Calculated properties

[PBE] TaVO₄ (P4̄m2), at the lattice parameters of LuTaO₄: net spin moment = 0.3 μB/atom
[HSE06@PBE] SnCdO₂ (P4mm), at the lattice parameters of MgSnO₂: calculated energy band gap = 1.0 eV